First-principles data

Q: What does optB88-vdW give for the (11-20) facet of CdSnTe2 [R-3m] (8.7 Å thin film)?
A: The ionization energy is 4.64 eV.

Task: estimate the DFT-HSE06 result for an atomically thin sheet of HfS4Zr.
Answer: ionization energy 7.02 eV

Task: estimate the DFT-PBE result for the (110) surface of YSc2In2N5 [I4mm] (7.0 Å film).
Answer: ionization energy 3.84 eV

Q: What does DFT-HSE06 give for the (100) facet of barium tritelluride [P-42_1m] (15.8 Å thin film) (remark: doubtful: the k-mesh, or the interpolation on it, may be too coarse)?
A: The ionization energy is 5.37 eV.

Task: estimate the PW91 result for the (110) facet of vacancy-ordered double perovskite cesium hexachloroplumbate(IV) [Fm-3m] (15.3 Å thin film).
Answer: ionization energy 7.34 eV

Task: estimate the DFT-HSE06 result for the (010) facet of GaIn2Sb3 [Imm2] (6.9 Å thin film).
Answer: ionization energy 4.86 eV

Q: What does DFT-PBEsol give for a neutral S vacancy in a sheet of WS2 (36-atom cell)?
A: The ionization energy is 5.79 eV.

Task: estimate the rev-vdW-DF2 result for an atomically thin sheet of Bi2GeTe4 [R-3m] (2L).
Answer: ionization energy 5.04 eV

Q: What does DFT-r2SCAN give for the (010) facet of Ga4InP5 [Cm] (3.9 Å thin film)?
A: The ionization energy is 5.78 eV.

Task: estimate the DFT-PBE result for the (010) facet of Sb4Se3Te3 [C2/m] (8.3 Å thin film).
Answer: ionization energy 4.80 eV

Q: What does WC give for the (0001) surface of α-quartz GeO2 [P3221] (7.6 Å film)?
A: The ionization energy is 8.20 eV.

Q: What does DFT-PBE give for the (0001) surface of ilmenite-type MgSnO3 [R-3] (4.8 Å film)?
A: The ionization energy is 5.60 eV.

Q: What does HSE06@PBE give for the (10-10) facet of w-aluminum nitride (10.8 Å thin film)?
A: The ionization energy is 6.58 eV.
In experiments on AlN (P63mc), the ionisation energy is 9.5 eV (air-exposed epitaxial film, unchanged after sputter and anneal, synchrotron ARUPS).

Task: estimate the DFT-HSE06 result for an atomically thin sheet of BiSbSeTe2 [C2/m] (2L).
Answer: ionization energy 5.20 eV

Q: What does DFT-HSE06 give for the (010) facet of scandium tantalate [P-1] (15.3 Å thin film)?
A: The ionization energy is 4.57 eV.

Q: What does vdW-DF give for the (11-20) facet of AlBN2 [P3m1] (5.7 Å thin film)?
A: The ionization energy is 5.18 eV.